## ruthenium (space group P6₃/mmc), (0001) cleavage with Zr replacing Ru atoms at the fracture plane, 3.95 Zr per nm² or 1 per 4 primitive cells of the plane, neutral cell, cut between atomic planes 2.13 Å apart
PBEsol on rescaled r2SCAN geometries results
remark: not checked against measurements
change in work of separation per Zr solute atom vs. the undoped crystal, without surface relaxation: -0.75 eV
σ_max of the rigid traction–separation curve (estimated at the r²SCAN peak position): 37.7 GPa
peak traction change Δσ_max/σ_max,0 relative to the pure crystal (estimated at the r²SCAN peak opening): -10.3 %